Q: What does r2SCANh give for AgLaO₂ [R-3m]?
A: The net magnetic moment μ is 0.0 μB/atom.

Q: What does hybrid DFT (HSE06) give for Ca2Al3O6 [P63mc]?
A: The net magnetic moment μ is 0.0 μB/atom.

Task: estimate the hybrid DFT (HSE06) result for ordered Cd₀.₅Zn₀.₅Se₀.₅S₀.₅ [R3m].
Answer: net magnetic moment μ 0.0 μB/atom

Task: estimate the DFT (r2SCAN) result for Fe₂ScSmLi₂H₁₂ [I-42d] (remark: 4f moments left out).
Answer: net magnetic moment μ 0.0 μB/atom

Task: estimate the DFT (PBEsol) result for Cr₂U₂C₃ [C2/m].
Answer: net magnetic moment μ 0.0 μB/atom

Q: What does r2SCAN+rVV10 give for SrLi₂SiTe₄ [I-42m]?
A: The net magnetic moment μ is 0.0 μB/atom.

Task: estimate the DFT (r2SCAN) result for NbSiB [Cmcm].
Answer: net magnetic moment μ 0.0 μB/atom

Q: What does DFT (r2SCAN) give for Be₇TaSc [R-3m]?
A: The net magnetic moment μ is 0.0 μB/atom.

Task: estimate the DFT (r2SCAN) result for NaCaSnCl3F2 [Cm].
Answer: net magnetic moment μ 0.0 μB/atom

Q: What does r2SCAN+rVV10 give for Ga₂HgS₂ [C2/m]?
A: The net magnetic moment μ is 0.0 μB/atom.

Task: estimate the DFT (r2SCAN) result for ScLuLi₂CO₂ [P2₁/m].
Answer: net magnetic moment μ 0.0 μB/atom

Task: estimate the r2SCAN+rVV10 result for RhNbGe [P-62m].
Answer: net magnetic moment μ 0.0 μB/atom